Formula & System & Functional & Remark & Result \\
\hline
bare amorphous HfO2 & ligand transfer O* + MoF6 → O-MoF5* + F*, which hands F to a top Hf atom (originally bonded to 5 O), 1.19 nm² cell & HSE06-D3(BJ)//r²SCAN+rVV10 & not checked against measurements; one patch of a glass that a learned potential made & adsorption energy before reaction (negative if bound) -2.90 eV; reaction energy (from the separated reactants to the product) -3.34 eV; reaction energy (from the separated reactants to the product, at the best site found) -3.59 eV \\
Si0.5Ge0.5(100)-2×1 with one H saturating the dangling bond of each dimer atom & etch step (*Ge)2(*SiH)Ge• + SF6(g) → (*Ge)2(*SiH)GeF + SF5(g) (the dangling bond taking F from SF6), simulation cell of 1.22 nm² & HSE06-D3(BJ)//r²SCAN+rVV10 with a ωB97M-V cluster correction & not checked against measurements; one random arrangement of the alloy & adsorption energy before reaction (negative if bound) -0.23 eV; reaction energy (from the separated reactants to the separated products) -0.38 eV; reaction energy (from the separated reactants to the adsorbed products, before desorption) -0.72 eV; desorption energy of the gaseous product 0.34 eV \\
fluorinated (010) surface of β-Ga2O3, with terminal and bridging F at 2.9 and 8.7 nm⁻² respectively & etch step HCl(g) → Cl (on 1 Ga) + H (on 1 O) (HCl splitting its H-Cl bond, starting over Ga and O), simulation cell of 1.37 nm² & r²SCAN+rVV10 & not checked against measurements; the surface is metastable, as it has a lower form & adsorption energy before reaction (negative if bound) -0.76 eV; reaction energy (from the separated reactants to the product) -0.75 eV; energy of the same dissociation (from the separated reactants to its lowest product found, which may be bonded otherwise than in the equation) -1.10 eV \\
(101)-oriented alpha-cristobalite SiO2 with a silanol number of 4.9 OH/nm2 (all single silanols) & reaction Zn-O-H* + SiH3(NiPr2) → Zn-O-SiH3* + HNiPr2 (next cycle's ligand exchange; following O-H* + ZnMe2 → O-ZnMe* + CH4 and then O-ZnMe* + H2O → O-Zn(OH)* + CH4; the grafted Zn is bonded to one O and one OH of the surface), in-plane supercell area of 1.63 nm² & RPBE//r²SCAN+rVV10 & not checked against measurements; the reference surface relaxed to a lower form & adsorption energy before reaction (negative if bound) 0.12 eV; reaction energy (from the separated reactants to the separated products) -0.46 eV; reaction energy (from the separated reactants to the adsorbed products, before desorption) 0.10 eV; desorption energy of the gaseous product -0.56 eV \\